Within DFT-r2SCAN, a Ga vacancy with added H near the interface of amorphous SiO2 on amorphous InGaZnO4 (model 2) (2.4 Å into the amorphous InGaZnO4 from interface 1) (remark: one site in one model; a metastable level in HSE06; the glass itself may hold the carrier; the defect moves or rebonds away from this site; includes a wider rearrangement of the stack; the same calculation in HSE06 missed its lab check) is found to have an ε(+2/+1) − E_VBM, a-InGaZnO4 of 0.78 eV and an ε(+1/0) − E_VBM, a-InGaZnO4 of 0.45 eV.
Within HISS, Sn_Ga-H complex near the a-Al2O3/a-InGaZnO4 interface (0.6 Å deep in a-InGaZnO4, measured from interface 1) (remark: one site in one model; the glass itself may hold the carrier; includes a wider rearrangement of the stack; the same calculation in HSE06 missed its lab check) is found to have an ε(+2/0) − E_VBM, a-InGaZnO4 of 3.33 eV.
Within DFT-HSE06, an O vacancy near the interface of amorphous HfO2 on amorphous InGaZnO4 (2.0 Å into the amorphous InGaZnO4 from interface 2, at a site bonded to 2 Ga + 1 In + 1 Zn) (remark: one site in one model; one charge is only metastable; the glass itself may hold the carrier; a nearby site is lower; a lower state of another sort isn't counted; not converged with the cell's size; a lower structure may be missing; this method missed its lab check) is found to have an ε(+2/0) − E_VBM, a-InGaZnO4 of 3.01 eV, a CTL (+2/0) depth below the a-InGaZnO4 CBM of -0.39 eV, an ε(+2/0) − E_VBM, a-HfO2 of 2.47 eV and a CTL (+2/0) depth below the a-HfO2 CBM of 3.08 eV.